Simulation summary

Q: What does r2SCAN give for La2Cu3InAl4 (P-4m2)?
A: The permittivity at 633 nm (ε1) is 3.1 and the permittivity at 633 nm (ε2) is 20.

Task: estimate the r2SCAN result for Y3Pd7Ge4 (C2/m).
Answer: interband ε2 (3 eV) 11 and interband ε2 (5 eV) 6.0